Computed values

1. Ge(100)-(2×1), with one Cl on each dimer atom, recoil ejection of GeCl from the surface, kick along the outward normal to the group GeCl as a whole, which has 3 Ge-Ge bonds to the surface and whose Ge lies 2.03 Å below the highest atom, 1.28 nm² cell at 0 K, one trajectory after a recoil of 6.496 eV: r2SCAN molecular dynamics sphere-integrated magnetic moment on the GeCl fragment after 15.89 fs 0.00 μB, sphere-integrated magnetic moment on the GeCl fragment after 32.88 fs 0.00 μB, sphere-integrated magnetic moment on the GeCl fragment after 52.23 fs 0.00 μB, sphere-integrated magnetic moment on the GeCl fragment after 79.9 fs 0.08 μB, sphere-integrated magnetic moment on the GeCl fragment after 106.51 fs 0.00 μB, sphere-integrated magnetic moment on the GeCl fragment after 133.06 fs 0.00 μB